1. Ti2AlN (space group P63/mmc), vacancy-assisted Mn migration, Al-site substitutional–vacancy pair, vacancy also on the Al site: r2SCAN (remark: not checked against measurements; activation energies built on it missed their lab check) migration energy in the (001) plane 0.78 eV, maximum saddle-point energy of the dopant-moving jumps, with the lowest dopant–vacancy pair as zero 0.75 eV
2. ZrSi2 (space group Cmcm), interstitial Os diffusion, c < a < b setting: optB86b-vdW on r2SCAN geometries (remark: not checked against measurements) migration barrier E_m (∥ [100]) 3.65 eV, upper estimate of the hopping barrier for two-dimensional migration within the (010) plane 3.69 eV, upper bound on the barrier to 3D long-range migration, E_m 5.92 eV, solution energy at the highest saddle point, relative to bulk Os 3.61 eV
3. Ta (space group P42/mnm), Ir migration by the interstitial mechanism: PBEsol on r2SCAN geometries (remark: not checked against measurements; activation energies built on it missed their lab check) migration barrier E_m (∥ [001]) 0.87 eV, E_m (3D) 1.15 eV
4. Ag (space group Fm-3m), vacancy-assisted Ni migration, Ag-site substitutional–vacancy pair, vacancy also on the Ag site: optB86b-vdW on r2SCAN geometries (remark: not checked against measurements) E_m (3D) 0.98 eV, maximum saddle-point energy of the dopant-moving jumps, with the lowest dopant–vacancy pair as zero 0.98 eV, impurity–vacancy binding energy (positive if attractive) 0.02 eV
5. diffusion of the interstitial O along the coincidence interface of RuAl(110) with Ti(0001), CSL-type match of 10:18 surface cells, in-plane rotation 5.3°, Ti strain -2.2% and -4.2%: r2SCAN (remark: this method missed its lab check; an idealized interface; the defect probably lies lower away from the interface) [001] migration barrier 1.24 eV, [1-10] migration barrier 1.24 eV, minimum migration barrier over directions, relative to the bulk value -0.35 eV, migration barrier in the easiest direction minus the bulk's, plus the segregation energy -3.26 eV
6. Ru2Al3 (space group I4/mmm), vacancy-assisted K migration, Al-site substitutional–vacancy pair, vacancy also on the Al site: RPBE on r2SCAN geometries (remark: not checked against measurements; an upper bound; activation energies built on it missed their lab check) migration energy in the (001) plane 1.90 eV, upper bound on the barrier to 3D long-range migration, E_m 3.72 eV
7. TiB2 (space group P6/mmm), interstitial Ir diffusion: optB86b-vdW on r2SCAN geometries (remark: not checked against measurements) migration energy in the (001) plane 1.63 eV, upper bound on the barrier to 3D long-range migration, E_m 2.80 eV, energy of the true interstitial relative to the lowest-energy configuration, in which it occupies a host site 1.20 eV, activation energy for migration as a true interstitial, with no stop on a host atom's site 0.42 eV
8. TaN (space group P-62m), Ru migration by the vacancy mechanism, on Ta's site, paired with a vacancy of Ta: PBEsol on r2SCAN geometries (remark: not checked against measurements; activation energies built on it missed their lab check) migration barrier E_m (∥ [001]) 3.72 eV, upper bound on the barrier to 3D long-range migration, E_m 4.93 eV, maximum saddle-point energy of the dopant-moving jumps, with the lowest dopant–vacancy pair as zero 1.43 eV
9. MoP (space group P-6m2), Pd migration by the vacancy mechanism, on P's site, paired with a vacancy of P: r2SCAN (remark: not checked against measurements; activation energies built on it missed their lab check) migration energy in the (001) plane 1.74 eV, upper bound on the barrier to 3D long-range migration, E_m 3.77 eV, maximum saddle-point energy of the dopant-moving jumps, with the lowest dopant–vacancy pair as zero 1.26 eV
10. Ti3SiC2 (space group P63/mmc), Zr migration by the vacancy mechanism, on Si's site, paired with a vacancy of Si: PBEsol on r2SCAN geometries (remark: not checked against measurements; activation energies built on it missed their lab check) migration energy in the (001) plane 1.01 eV, maximum saddle-point energy of the dopant-moving jumps, with the lowest dopant–vacancy pair as zero 1.01 eV
11. NbC (space group Fm-3m), interstitial Ga diffusion: PBEsol on r2SCAN geometries (remark: not checked against measurements; the ideal crystal is unstable in this method) E_m (3D) 3.09 eV, solution energy at the highest saddle point, relative to bulk Ga 10.29 eV, energy of the true interstitial relative to the lowest-energy configuration, in which it occupies a host site 0.75 eV, activation energy for migration as a true interstitial, with no stop on a host atom's site 2.35 eV
12. diffusion of the interstitial O along the coincidence interface of RuAl(110) with O-terminated α-quartz SiO2(0001), surface cell ratio 10:6, misorientation 0°, ε1 = 1.1% and ε2 = -1% in SiO2: RPBE (remark: the same calculation in r2SCAN missed its lab check; an idealized interface; not relaxed in its magnetic state; the interface was relaxed in a higher electronic state) [001] migration barrier 2.43 eV, [1-10] migration barrier 2.04 eV, minimum migration barrier over directions, relative to the bulk value 0.78 eV, migration barrier in the easiest direction minus the bulk's, plus the segregation energy -2.37 eV
13. quartz-type GeO2, interstitial Cr diffusion, path: the lowest for long-range travel along one line, charge +3: PBEsol (remark: not checked against measurements) diffusion energy barrier 0.62 eV
14. Ti2AlC (space group P63/mmc), vacancy-assisted Au migration, Al-site substitutional–vacancy pair, vacancy also on the Al site: RPBE on r2SCAN geometries (remark: not checked against measurements; activation energies built on it missed their lab check) migration energy in the (001) plane 0.88 eV, maximum saddle-point energy of the dopant-moving jumps, with the lowest dopant–vacancy pair as zero 0.28 eV
15. zinc-blende ZnS (space group F-43m), interstitial Au diffusion, path: the lowest for long-range travel, charge +1: PBEsol (remark: not checked against measurements) diffusion energy barrier 0.61 eV, migration volume (positive if pressure raises the barrier) -4.9 Å^3, dE_m/dε for in-plane biaxial strain, (001) plane (ε > 0 in tension, min. over orientations) 8 meV/%, maximum ∂E_m/∂ε_biax over orientations, (001) plane, tensile strain positive 24 meV/%, smallest signed change in migration barrier per unit tensile strain over all orientations, uniaxial stress along [110] -34 meV/%, (∂E_m/∂ε)_max over orientations, uniaxial stress along [110], tension positive 43 meV/%
16. bixbyite In2O3, interstitial vanadium diffusion, path: the lowest for long-range travel, charge +3: PBEsol (remark: a doubtful electronic state; not checked against measurements) diffusion energy barrier 1.48 eV, migration volume (positive if pressure raises the barrier) 2.9 Å^3
17. MoC (space group P-6m2), vacancy-assisted Be migration, Mo-site substitutional–vacancy pair, vacancy also on the Mo site: PBEsol on r2SCAN geometries (remark: not checked against measurements; activation energies built on it missed their lab check) migration energy in the (001) plane 2.54 eV, upper bound on the barrier to 3D long-range migration, E_m 3.29 eV, maximum saddle-point energy of the dopant-moving jumps, with the lowest dopant–vacancy pair as zero 0.26 eV
18. RhAl (space group Pm-3m), vacancy-assisted Cd migration, Rh-site substitutional–vacancy pair, vacancy also on the Rh site: RPBE on r2SCAN geometries (remark: not checked against measurements; an upper bound; activation energies built on it missed their lab check) E_m (3D) 3.13 eV, maximum saddle-point energy of the dopant-moving jumps, with the lowest dopant–vacancy pair as zero 1.20 eV
19. NiAl (space group Pm-3m), vacancy-assisted Y migration, Y substituting for Ni together with an Ni vacancy as the initial state, whose lowest-energy solute-vacancy complex places Y on an Al site: r2SCAN (remark: not checked against measurements; an upper bound; activation energies built on it missed their lab check) E_m (3D) 2.78 eV, maximum saddle-point energy of the dopant-moving jumps, with the lowest dopant–vacancy pair as zero 0.78 eV
20. diffusion of the interstitial H in bulk C11b MoSi2: r2SCAN (remark: not checked against measurements) energy barrier for migration 0.36 eV
21. NbSi2 (space group P6222), vacancy-assisted Mg migration, Si-site substitutional–vacancy pair, vacancy also on the Si site: r2SCAN (remark: not checked against measurements; activation energies built on it missed their lab check) migration barrier E_m (∥ [001]) 0.98 eV, upper bound on the barrier to 3D long-range migration, E_m 1.46 eV, maximum saddle-point energy of the dopant-moving jumps, with the lowest dopant–vacancy pair as zero 0.42 eV
22. Ni3Si (space group Pm-3m), vacancy-assisted W migration, Ni-site substitutional–vacancy pair, vacancy also on the Ni site: PBEsol on r2SCAN geometries (remark: not checked against measurements; an upper bound; activation energies built on it missed their lab check) E_m (3D) 0.97 eV, maximum saddle-point energy of the dopant-moving jumps, with the lowest dopant–vacancy pair as zero 0.75 eV
23. diffusion of the N vacancy along the Σ13 (320)[001] symmetric tilt grain boundary in rock-salt TiN: RPBE (remark: not checked against measurements) [001] migration barrier 1.77 eV, [2-30] migration barrier 2.94 eV, minimum migration barrier over directions, relative to the bulk value -1.56 eV, migration barrier in the easiest direction minus the bulk's, plus the segregation energy -1.79 eV
24. RhSi (space group Pnma), vacancy-assisted Co migration, Rh sublattice, paired with V_Rh, lattice parameters b < a < c: r2SCAN (remark: not checked against measurements; an upper bound; activation energies built on it missed their lab check) migration barrier E_m (∥ [010]) 2.72 eV, upper estimate of the hopping barrier for two-dimensional migration within the (001) plane 3.17 eV, upper bound on the barrier to 3D long-range migration, E_m 3.41 eV, maximum saddle-point energy of the dopant-moving jumps, with the lowest dopant–vacancy pair as zero 2.68 eV